Calculated properties

ωB97M-V/SMD//B3LYP-D4 gives the second transition state of water attack on the AlAs model cluster AlCl2(H2O)-AsH2 in aqueous solution (Al–As cleavage pathway) (3 further explicit waters, in pure water, hydrolysis; at this point: Al-As breaks) (remark: the vibrations don't confirm a saddle) an Al-As Wiberg bond order (bond to the leaving group) of 0.16, an IAO partial charge of the central Al of 1.20 e and an IAO-derived partial atomic charge on the As being displaced of 0.17 e.